| Formula | Space group | System | Method | Result |
|---|---|---|---|---|
| transition state of the gas-phase abstraction Rh(MeCp)(chd) + H → Rh(cyclo[CH2CHCHCHCHCH])(MeCp) + H2 | - | doublet path; chd: 1,3-cyclohexadiene | ωB97X-D3(BJ) | bond-breaking C···H distance 1.25 Å; MBO of the breaking C–H bond 0.60; length of the forming H–H bond 1.05 Å; MBO(H–H) for the bond being formed 0.36 |
| vapor-phase conversion of Ga(C2H5)3 and NH2 into Ga(C2H4)(C2H5)2 and NH3 by an abstraction mechanism | - | - | ωB97X-D3(BJ) | C–H interatomic distance for the bond that reacts in the first reactant 1.10 Å; Mayer bond order (MBO) of the reactive C–H bond in the first reactant 0.97; Hirshfeld charge q_Ga in reactant 1 0.50 e; reaction-centre C charge in the first reactant by Hirshfeld partitioning -0.13 e |
| abstraction reaction Pt(CH3)2(CO)2 + Cl → Pt(CH2)(CH3)(CO)2 + HCl in the gas phase | - | - | ωB97X-D3(BJ) | C–H interatomic distance for the bond that reacts in the first reactant 1.10 Å; Mayer bond order (MBO) of the reactive C–H bond in the first reactant 0.95; Hirshfeld charge q_Pt in reactant 1 0.27 e; reaction-centre C charge in the first reactant by Hirshfeld partitioning -0.26 e |
| prereactive complex in the gas-phase abstraction reaction of F atoms with Ga(C2H5)3 forming Ga(C2H4)(C2H5)2 and HF | - | S = 1/2 | ωB97X-D3(BJ) | r_C–H (bond cleaved in the reaction) 1.10 Å; Mayer bond order of the C–H bond broken in the reaction 0.96; F–H separation for the bond created by the reaction 2.76 Å; MBO(F–H) for the bond formed during the reaction 0.00 |
| hexagonal Ru | P63/mmc, No. 194 | interstitial-interstitial C–H complex, 96-atom host supercell | r²SCAN | C–H separation in the most stable configuration found 4.26 Å |
| gas-phase abstraction Ru(CH3)Cp(CO)2 + Cl → Ru(CH2)Cp(CO)2 + HCl | - | - | ωB97X-D3(BJ) | C–H interatomic distance for the bond that reacts in the first reactant 1.10 Å; Mayer bond order (MBO) of the reactive C–H bond in the first reactant 0.96; Hirshfeld charge q_Ru in reactant 1 0.33 e; reaction-centre C charge in the first reactant by Hirshfeld partitioning -0.25 e |
| gas-phase abstraction Ru(CH2CHCH2)2(cod) + OH → Ru(cyclo[CH2CH2CHCHCH2CHCHCH])(CH2CHCH2)2 + H2O | - | cod: 1,5-cyclooctadiene | ωB97X-D3(BJ) | C–H interatomic distance for the bond that reacts in the first reactant 1.11 Å; Mayer bond order (MBO) of the reactive C–H bond in the first reactant 0.94; Hirshfeld charge q_Ru in reactant 1 0.40 e; reaction-centre C charge in the first reactant by Hirshfeld partitioning -0.08 e |
| reactant complex of the gas-phase abstraction Rh(MeCp)(chd) + F → Rh(cyclo[C(CH2)CHCHCHCH])(chd) + HF | - | doublet; chd: 1,3-cyclohexadiene | ωB97X-D3(BJ) | r_C–H (bond cleaved in the reaction) 1.10 Å; Mayer bond order of the C–H bond broken in the reaction 0.95; F–H separation for the bond created by the reaction 2.56 Å; MBO(F–H) for the bond formed during the reaction 0.00 |
| prereactive complex in the gas-phase abstraction reaction of Cl atoms with Nb(CH3O)5 forming Nb(CH3O)4(HCHO) and HCl | - | S = 1/2 | ωB97X-D3(BJ) | r_C–H (bond cleaved in the reaction) 1.10 Å; Mayer bond order of the C–H bond broken in the reaction 0.96; Cl–H separation for the bond created by the reaction 2.78 Å; MBO(Cl–H) for the bond formed during the reaction 0.00 |
| product complex of the gas-phase abstraction Cu(iPr-amd) + O → Cu(CH3CH(CH3)NC(CH3)NC(CH3)CH3) + OH | - | triplet; iPr-amd: N,N'-diisopropylacetamidinate | ωB97X-D3(BJ) | r_C–H (bond cleaved in the reaction) 4.59 Å; Mayer bond order of the C–H bond broken in the reaction 0.00; O–H separation for the bond created by the reaction 0.96 Å; MBO(O–H) for the bond formed during the reaction 0.95 |
| the gas-phase oxidative addition IrCl(CO)3 + CH4 → IrH(CH3)Cl(CO)3 | - | - | ωB97X-D3(BJ) | product C-H distance for the bond that was broken 2.58 Å; Mayer bond order between the formerly bonded C and H atoms in the product 0.03; length of the newly formed Ir–C bond in the product 2.14 Å; MBO of the newly formed Ir–C bond in the product 0.81; length of the newly formed Ir–H bond in the product 1.59 Å; MBO of the newly formed Ir–H bond in the product 0.80 |